With DFT (PBE), we obtain for Ga2PSb(11-20) [R3m] (4.1-Å-thick slab) a mean nearest-neighbour distance of 2.405 Å, a film thickness measured between the outermost atomic centers of 2.999 Å and a smallest interatomic separation of 2.319 Å.

Calculations on CoP2(100) [P2_1/c] (10.1-Å-thick slab) with DFT (PBE) yield a mean nearest-neighbour distance of 2.183 Å, a film thickness measured between the outermost atomic centers of 8.147 Å and a smallest interatomic separation of 2.151 Å.

Calculations on D022 TaAl3(100) (3.9-Å-thick slab) with DFT (PBE) yield a mean nearest-neighbour distance of 2.684 Å, a film thickness measured between the outermost atomic centers of 1.904 Å and a smallest interatomic separation of 2.656 Å.

With DFT (PBEsol), we obtain for GaBP2(11-20) [P3m1] (3.5-Å-thick slab) a mean nearest-neighbour distance of 1.972 Å, a film thickness measured between the outermost atomic centers of 2.440 Å and a smallest interatomic separation of 1.862 Å.

With DFT (PBEsol), we obtain for SnSi3C4(11-20) [P3m1] (8.0-Å-thick slab) a mean nearest-neighbour distance of 1.872 Å, a film thickness measured between the outermost atomic centers of 7.020 Å and a smallest interatomic separation of 1.761 Å.

With DFT (PBEsol), we obtain for Ru2CSi(100) [P2_1] (4.4-Å-thick slab) a mean nearest-neighbour distance of 2.048 Å, a film thickness measured between the outermost atomic centers of 2.911 Å and a smallest interatomic separation of 1.931 Å.

With DFT (PBE), we obtain for ScTaO4(100) [Cmmm] (10.1-Å-thick slab) a mean nearest-neighbour distance of 1.950 Å, a film thickness measured between the outermost atomic centers of 9.453 Å and a smallest interatomic separation of 1.848 Å.

Calculations on CoNiSi2(010) [Pmc2_1] (17.3-Å-thick slab) with DFT (PBEsol) yield a mean nearest-neighbour distance of 2.242 Å, a film thickness measured between the outermost atomic centers of 16.29 Å and a smallest interatomic separation of 2.191 Å.

With DFT (PBE), we obtain for gamma-TeO2(010) (5.1-Å-thick slab) a mean nearest-neighbour distance of 1.874 Å, a film thickness measured between the outermost atomic centers of 4.330 Å and a smallest interatomic separation of 1.810 Å.

Calculations on Ta3GeSi5(001) [C2] (6.6-Å-thick slab) with DFT (PBE) yield a mean nearest-neighbour distance of 2.627 Å, a film thickness measured between the outermost atomic centers of 4.704 Å and a smallest interatomic separation of 2.568 Å.

With DFT (PBEsol), we obtain for In3N2As(100) [Imm2] (5.6-Å-thick slab) a mean nearest-neighbour distance of 2.189 Å, a film thickness measured between the outermost atomic centers of 4.809 Å and a smallest interatomic separation of 2.068 Å.

With DFT (PBEsol), we obtain for MgZn3O4(11-20) [R3m] (8.1-Å-thick slab) a mean nearest-neighbour distance of 1.914 Å, a film thickness measured between the outermost atomic centers of 6.462 Å and a smallest interatomic separation of 1.840 Å.